1. Ni$_2$NbHf in Pm, #6: r2SCAN volume 14.7 Å³ per atom
2. InZn$_2$Co in Pmmn, #59: r2SCAN+rVV10 volume 15.2 Å³ per atom
3. Co$_3$Bi$_4$IO$_{14}$ in Cm, #8: r2SCAN+U volume 13.0 Å³ per atom
4. WIrSe$_5$ in P2$_1$, #4: r2SCAN+rVV10 volume 21.0 Å³ per atom
5. Zn$_2$MnHf in Fm-3m, #225: r2SCAN volume 15.8 Å³ per atom
6. AuPdV in C2/c, #15: r2SCAN volume 15.4 Å³ per atom
7. GaBiO$_2$ in Ibam, #72: r2SCAN+rVV10 volume 18.3 Å³ per atom
8. Fe$_{10}$CoMg$_4$O$_{20}$ in I4$_1$/a, #88: r2SCAN+U volume 10.8 Å³ per atom